First-principles data

Compound; Space group; Functional; Result
SnWS2Te2; C2, #5; HSE06 hybrid DFT; "calculated smallest direct gap 1.868 eV; hole mass (harmonic mean over directions) 0.479 m_e"
RbCuCl2; P4/nmm; RS-DDH; calculated smallest direct gap 4.786 eV